When triclinic MgFe₄(PO₄)₄ (space group P1, No. 1) is calculated with r2SCAN+U, the theoretical minimum direct band gap is 1.39 eV.
We ran DFT (r2SCAN) on monoclinic La₂ScGa (space group P2₁/m, No. 11) and found that its spectral reflectance R(λ) at 450 nm is 59 %, its spectral reflectance R(λ) at 550 nm is 59 %, its spectral reflectance R(λ) at 633 nm is 60 % and its spectral reflectance R(λ) at 650 nm is 60 %.
We ran DFT (r2SCAN) on cubic Co₂ZrIn (space group Fm3̄m, No. 225) and found that its C11 is 230 GPa, its C12 is 88.3 GPa and its C44 is 100 GPa.
When RbGaBr3 (space group P21/c) is calculated with r2SCAN+rVV10, the rubidium 4p occupation number per atom is 6.0, the mean energy of the filled rubidium 4p states measured from the valence band edge is -9.77 eV, the gallium 4s occupation number per atom is 1.1, the mean energy of the filled gallium 4s states measured from the valence band edge is -6.13 eV, the gallium 4p occupation number per atom is 1.7 and the bromine 4p occupation number per atom is 5.4.
We ran r2SCAN+rVV10 on triclinic C₇H₁₅ClN₂O₄ (space group P1, No. 1) and found that its electron DOS mass m_de is 0.79 m₀, its conduction-band effective DOS at room temperature is 1.7e+19 cm⁻³, its energy difference between the first and second conduction bands is 0.79 eV, its hole effective mass m_h* is 6.3 m₀, its hole density-of-states effective mass is 5.4 m₀ and its valence band effective density of states N_v at room temperature is 3.2e+20 cm⁻³.
When trigonal ScMgPt₂Al₂ (space group P3̄m1, No. 164) is calculated with DFT (r2SCAN), the scandium 3d occupation number per atom is 1.8, the occupied Sc 3d band centre relative to E_F is -2.35 eV, the platinum 5d occupation number per atom is 9.1, the occupied Pt 5d band centre relative to E_F is -3.87 eV, the aluminum 3p occupation number per atom is 2.5 and the occupied Al 3p band centre relative to E_F is -3.43 eV.
We ran r2SCAN+rVV10 on YCuTe2 (space group Pnma) and found that its energy offset between the first and second valence bands is 0.00 eV.
We ran DFT (r2SCAN) on tetragonal La₂CoPt₃As₄ (space group P4̄m2, No. 115) and found that its average volume per atom is 19.3 Å3/atom.
We ran DFT (r2SCAN) on orthorhombic ErPt₂Si (space group Pnma, No. 62) and found that its bulk modulus B_0 is 165 GPa.
When trigonal SrHgCdF₆ (space group P3̄1c, No. 163) is calculated with DFT (r2SCAN), the average volume of strontium atoms by Bader partitioning is 17.9 Å³, the average volume of mercury atoms by Bader partitioning is 18.9 Å³, the average volume of cadmium atoms by Bader partitioning is 14.5 Å³ and the average volume of fluorine atoms by Bader partitioning is 16.8 Å³.
When the Mössbauer signal from 237Np nuclei in rhombohedral Rb₄Np₃PuSe₈ (space group R3̄m, No. 166) is calculated with r2SCAN+rVV10, the Np isomer shift δ (vs. NpAl₂) is 24 mm/s.
When rhombohedral Cs₃Ag₃Sb₂ (space group R3̄m, No. 166) is calculated with r2SCAN+rVV10, the electron mass m* in the basal (ab) plane is 0.34 m₀ and the electron effective mass along c is 0.76 m₀.
We ran DFT (r2SCAN) on orthorhombic Ca₂Ni₃Ga₄ (space group Fmmm, No. 69) and found that its energy width ΔE of the hyperbolic window is 0.00 eV and its interband ε_2 averaged over 800–2500 nm is 50.
When monoclinic Bi₂O₂(SO₄) (space group C2/c, No. 15) is calculated with hybrid DFT (HSE06), the theoretical minimum direct band gap is 4.34 eV, the theoretical band gap in the presence of spin-orbit coupling is 3.40 eV and the theoretical minimum direct band gap with spin-orbit coupling is 3.90 eV.
When tetragonal Y₂HfIr₄Ga₃ (space group P4̄m2, No. 115) is calculated with DFT (r2SCAN), the g(E_F) is 0.43 per eV per atom.
When triclinic C₉H₁₀ClNO₂ (space group P1̄, No. 2) is calculated with r2SCAN+rVV10, the band gap pressure coefficient is -110 meV/GPa, the theoretical V(dE_g/dV) is 1.45 eV, the theoretical derivative of the smallest direct gap with respect to ln V is 1.27 eV and the incompressibility K is 13.2 GPa.